First-principles data

compound & symmetry & method & net spin moment [Bohr magnetons per atom] \\
\hline
Cu2CdSiS4 & I-4, #82 & r2SCAN+rVV10 & 0.00 \\
GeSi3C4 & P3m1 & r2SCAN+rVV10 & 0.00 \\
Mg2CdS3 & Fdd2, #43 & r2SCAN & 0.00 \\
Ta8Pt2C7 & R-3m, #166 & r2SCAN & 0.00 \\